First-principles data

Compound; Space group; Case; Theory; Remark; Anisotropic component (A∥ − A_iso)/2 of the ⁹¹Zr hyperfine tensor [MHz]
monoclinic zirconium(IV) oxide; #14; oxygen divacancy (V_{O}–V_{O}), charge -1, spin 1/2, on the O site with 4 Zr at a mean 2.21 Å and the O site with 4 Zr at a mean 2.21 Å, about Ci symmetry, nucleus: Zr with 5 O at 2.06 to 2.26 Å, with the most spin, mean of 2 alike; PBEsol on HSE06 geometries; "hardly checked against measurements for such a metal; the orbital term is left out, and may be large; the isotropic part lacks core polarization"; 7.21